Compound  Case  Theory  Remark  Result
step Ir(cyclo-C(CH$_{2}$)CHCHCHCH)* → Ir* + cyclo-C(CH$_{2}$)CHCHCHCH* on Ir(211) + 3.7 O/nm²  slab cell with a surface area of 1.09 nm²  harmonic transition-state theory on RPBE//rev-vdW-DF2  the barrier may be far too high, as the path may not begin at the reactant's lowest pose; the layer rearranges into a higher form than its reference, and a lower one may exist; DFT didn't follow the whole path  log10 k$_{fwd}$ (s⁻¹) at 200 °C -10.0; log10 k$_{fwd}$ (s⁻¹) at 300 °C -6.1; log10 k$_{fwd}$ (s⁻¹) at 400 °C -3.4; log10 of the reverse rate constant in s⁻¹ at 300 °C, per site at unit coverages 2.5
the reaction Rh(acac)3* → Rh(CH3C(O)CHC(CH2)O)(acac)2* + H* on Rh(111) precovered with 11.4 Al per nm²  1.57 nm² cell, acac: acetylacetonate  harmonic transition-state theory on r2SCAN+rVV10//rev-vdW-DF2  the same calculation in rev-vdW-DF2 missed its lab check on clean surfaces' barriers; the surface itself rearranges; the layer has a lower arrangement that the search missed; the search may have missed a lower arrangement of the layer; the slab's lower magnetic state isn't used; may be too fast, as any rise to the separated fragments isn't counted  log10 k$_{fwd}$ (s⁻¹) at 200 °C 4.7; log10 k$_{fwd}$ (s⁻¹) at 300 °C 6.0; log10 k$_{fwd}$ (s⁻¹) at 400 °C 7.0
reaction Mo((CH$_{3}$)$_{3}$CN)2(N(CH$_{3}$)$_{2}$)2* → Mo(CH$_{3}$C(CH$_{2}$)(CH$_{3}$)N)((CH$_{3}$)$_{3}$CN)(N(CH$_{3}$)$_{2}$)2* + H* on Mo(321) precovered with 9.0 NH per nm²  slab cell with a surface area of 1.67 nm²  harmonic transition-state theory on optB88-vdW//rev-vdW-DF2  the same calculation in rev-vdW-DF2 missed its lab check on clean surfaces' barriers; the layer rearranges into a higher form than its reference, and a lower one may exist; it may split as it lands; the barrier may be far too high, as the path may not begin at the reactant's lowest pose; the search may have missed a lower arrangement of the layer; may be too fast, as any rise to the separated fragments isn't counted  log10 k$_{fwd}$ (s⁻¹) at 200 °C -6.8; log10 k$_{fwd}$ (s⁻¹) at 300 °C -2.8; log10 k$_{fwd}$ (s⁻¹) at 400 °C 0.0
reaction Ru(EtCp)(dmpd)* → Ru(CH3C(CH)CHC(CH2)CH3)(EtCp)* + H* on Ru(0001) precovered with 7.5 CO per nm²  1.59 nm² cell, dmpd: 2,4-dimethylpentadienyl  harmonic transition-state theory on RPBE//rev-vdW-DF2  may be too fast, as any rise to the separated fragments isn't counted; the reactant is unbound in this method, so this means little  log10 k$_{fwd}$ (s⁻¹) at 200 °C 7.3; log10 k$_{fwd}$ (s⁻¹) at 300 °C 8.3; log10 k$_{fwd}$ (s⁻¹) at 400 °C 9.1